Within B3LYP-D4/C-PCM with no outer waters, aqueous [Ru(C5H7O2)(OH)3(H2O)] (octahedral, triplet, ligand bound by 2 carbonyl O; ligand, in any protonation state: acetylacetonate) is found to have a highest harmonic wavenumber of 3789 cm-1. Within B3LYP-D4/C-PCM with no outer waters, [Fe(C₁₀H₁₂N₂O₈)(OH)]²⁻(aq) (distorted pentagonal bipyramidal, sextet, ligand bound by 2 amine N and 4 carboxyl O; ligand, in any protonation state: ethylenediaminetetraacetate) is found to have a highest harmonic wavenumber of 3798 cm-1. [TiCl₄(OH)(H₂O)]²⁻(aq) (octahedral, doublet) was studied in B3LYP-D4/C-PCM with no outer waters, where its highest harmonic wavenumber equals 3791 cm-1. Within B3LYP-D4/C-PCM with no outer waters, the monocation [RuI₂(H₂O)₄]⁺ in water solution (octahedral, doublet) is found to have a highest harmonic wavenumber of 3766 cm-1. [Ce(C₂H₇O₇P₂)(H₂O)₇]³⁺ in aqueous solution (tricapped trigonal prismatic, singlet, ligand bound by 2 phosphoryl O, protonated at alcohol O and phosphoryl O ×3; ligand, in any protonation state: 1-hydroxyethane-1,1-diphosphonate) was studied in B3LYP-D4/C-PCM with no outer waters, where its highest harmonic wavenumber equals 3820 cm-1. Within B3LYP-D4/C-PCM with no outer waters, aqueous-phase [Hg(NH₂OH)₂(H₂O)₃]2+ (distorted square pyramidal, singlet, ligand bound by 2 amine N, protonated at O on N ×2; ligand, in any protonation state: hydroxylamine) is found to have a highest harmonic wavenumber of 3844 cm-1. Within B3LYP-D4/C-PCM with no outer waters, aqueous [Cu(C3H4N2)3(H2O)2]²⁺ (square pyramidal, doublet, ligand bound by 3 ring N, protonated at ring N ×3; ligand, in any protonation state: imidazole) is found to have a highest harmonic wavenumber of 3841 cm-1.